At the PBEsol on HSE06 geometries level, Ge substituting for P in GaP (charge 0, spin 1/2, about C1 symmetry, nucleus: P with 4 Ga at 2.35 to 2.37 Å, 3.91 Å from the atom with the most spin) (remark: sensitive to the k-mesh; the isotropic part lacks core polarization; in a test radical the isotropic part was over 25% off the all-electron value) shows an isotropic ³¹P hyperfine coupling constant of 17.3 MHz and a ³¹P anisotropic hyperfine coupling constant b (A∥ = a + 2b) of 16.4 MHz.